DFT results

Compound  Space group  System  Functional  Density of states within about 0.2 eV of the Fermi level [states/eV per atom]  Mean in-plane stress, positive in tension [GPa]
HfTi2IrSi4  Pm  +3% biaxial strain in the (001) plane, other dimensions held  PBEsol  0.524  10.24